{"formula": "Si7C7H9", "sg": "Cm", "xc": "r2SCAN meta-GGA", "volume per atom [Å³ per atom]": 11.1}
{"formula": "GeSi11C12", "sg": "P31m", "case": "(11-21) surface", "xc": "r2SCAN meta-GGA", "remark": "may be polar", "surface formation energy [J/m^2]": 3.43}
{"formula": "CsThIr₄Ge₄", "sg": "P4mm, No. 99", "xc": "r2SCAN meta-GGA", "bulk modulus B [GPa]": 58}
{"formula": "Nb2Pt9B4", "sg": "P4/mmm", "xc": "r²SCAN+rVV10", "density [g/cm^3]": 14.48, "cohesive energy of the solid [eV/atom]": 6.55, "electronic density of states at the Fermi level N(E_F) [per eV per atom]": 0.336}
{"formula": "CsHf₁₀Te₄", "sg": "P4/mmm, No. 123", "xc": "r²SCAN+rVV10", "computed E_gap [eV]": 0.00}
{"formula": "(112̄1)-oriented AlSb surface", "sg": "P6₃mc, No. 186", "xc": "r2SCAN meta-GGA", "remark": "may be polar", "surface formation energy [J/m^2]": 0.78}
{"formula": "MgZn₇O₈", "sg": "Cm, No. 8", "case": "Li at the Zn position", "xc": "the study of a defect (r²SCAN, against HSE06's band edges, with one trapped carrier's self-interaction removed)", "dopant formation energy at mid-gap [eV]": 0.77}
{"formula": "ReRh", "sg": "Pnma", "xc": "r²SCAN, from the Fermi surface", "⟨ħω_p⟩ [eV]": 4.12}
{"formula": "LiReO3", "sg": "P2/c", "case": "(010) surface", "xc": "r2SCAN meta-GGA", "r2SCAN E_ads(NH₃, molecular) [eV]": -1.22}
{"formula": "(3 1 1)-oriented Ge₅₃Te surface", "sg": "F4̄3m, No. 216", "xc": "r2SCAN meta-GGA", "surface formation energy [J/m^2]": 1.04}
{"formula": "Lu₇HfV₈O₂₄", "sg": "Pm, No. 6", "xc": "r2SCAN meta-GGA", "density [g/cm^3]": 8.41, "ΔE vs. competing phases [meV atom⁻¹]": 15, "cohesive energy of the solid [eV/atom]": 6.80, "electronic density of states at the Fermi level N(E_F) [per eV per atom]": 0.16}
{"formula": "Mg₆MnVO₈", "sg": "Fm3̄m, No. 225", "xc": "r²SCAN+U", "density [g/cm^3]": 4.07, "ΔE vs. competing phases [meV atom⁻¹]": 42}
{"formula": "Be₃TeSe₂", "sg": "Cc, No. 9", "xc": "r²SCAN+rVV10", "rigidity modulus [GPa]": 51, "E [GPa]": 125}
{"formula": "MgZn5BeAl10GeO24", "sg": "Cm", "xc": "a search for surface states (r²SCAN)", "remark": "may differ on a face or cut of like energy", "computed total extent of surface states into the band gap [eV]": 1.14, "computed intrusion of filled surface bands into the bulk gap [eV]": 0.52, "computed in-gap extent of unoccupied surface states below the bulk CBM [eV]": 0.63}
{"formula": "TaO₂", "sg": "I4₁/a, No. 88", "xc": "r2SCAN meta-GGA", "net magnetization [Bohr magnetons per atom]": 0.00}
{"formula": "Pt2AlO6", "sg": "P42/mnm", "xc": "r2SCAN meta-GGA", "remark": "the magnetic order is undecided", "largest local moment [μB]": 0.11, "volume magnetization μ_0M [T]": 0.09, "Fermi-level spin polarization magnitude [%]": 5, "E(lowest non-FM order) − E(FM) [meV per magnetic atom]": 2.7}
{"formula": "(1 0 1)-oriented Cs₆NaPb₅Br₁₈ surface", "sg": "P1̄, No. 2", "xc": "r²SCAN+rVV10", "surface formation energy [J/m^2]": 0.25}
{"formula": "CaAg₄PbBi₂Cr₁₆O₅₆", "sg": "I4, No. 79", "xc": "HSE06 hybrid DFT", "computed E_gap [eV]": 1.67}
{"formula": "NaLiRh₅CuAu₄In₂₀", "sg": "Cm, No. 8", "xc": "r2SCAN meta-GGA", "volume per atom [Å³ per atom]": 21.2}
{"formula": "(123̄0)-oriented AgAu₆Sc₇O₁₄ surface", "sg": "P1̄, No. 2", "xc": "r2SCAN meta-GGA", "surface formation energy [J/m^2]": 0.82}
{"formula": "(101̄1)-oriented Ta₉N₄ surface", "sg": "R3̄m, No. 166", "xc": "r2SCAN meta-GGA", "surface formation energy [J/m^2]": 2.37}
{"formula": "Na5NdO4", "sg": "Immm", "xc": "G₀W₀@r²SCAN", "remark": "4f levels left out", "computed direct–fundamental quasiparticle gap difference (G₀W₀, electron–hole interaction neglected) [eV]": 0.03}
{"formula": "Ba₇Ta₁₆TcO₄₈", "sg": "Cm, No. 8", "xc": "r2SCAN meta-GGA", "volume per atom [Å³ per atom]": 15.5}
{"formula": "(0 1 1)-oriented GaAlO₃ surface", "sg": "Pna2₁, No. 33", "xc": "r2SCAN meta-GGA", "surface formation energy [J/m^2]": 1.35}